First-principles data

DFT-PBEsol run on solute Sb in host Ag (T = 240 °C, −0.8 GPa applied) (remark: positive pressure is hydrostatic tension) finished: binding energy between a solute atom and a vacancy = 0.227 eV, exchange barrier = 0.518 eV, lattice relaxation volume of the solute = 6.74 Å³